Calculated properties

Rb3Cr2Cl9 (P63/mmc)
functional: DFT (LDA)
maximum local spin moment: 3.046 μB

InGaAsBi(11-20) surface (R3m), 8.9 Å thick
functional: DFT-PBE
surface energy σ: 0.35 J m⁻²

YScInN3(11-20) surface (P3m1), 6.7 Å thick
functional: revPBE
IP: 3.37 eV

Cu2Zn(100) surface (C2/m), 15.7 Å thick
functional: PET-MAD-S 1.6 (machine-learned potential)
surface energy σ: 1.62 J m⁻²

PbSe (Cmcm), 2D sheet, 3-layer-thick film
functional: r²SCAN+rVV10
electron affinity: 3.25 eV
experimental value: PbSe (Fm-3m): electron affinity 4.2 eV

AlB2As2P (P3m1)
functional: DFT-PBEsol
length of lattice vector a: 3.467 Å
lattice parameter c: 17.93 Å

w-BN(10-10) surface (P63mc), 11.0 Å thick
functional: HSE06@PBE
calculated E_gap: 5.30 eV
experimental value: bulk BN (phase not stated): band gap 6.4 eV (300 K, indirect)

MgZnSn2O6 (R3), substitutional antimony on the tin site (site 2 of 2), 1 out of 8
functional: DFT-PBEsol
remark: doubtful
ΔE_sub: 1.70 eV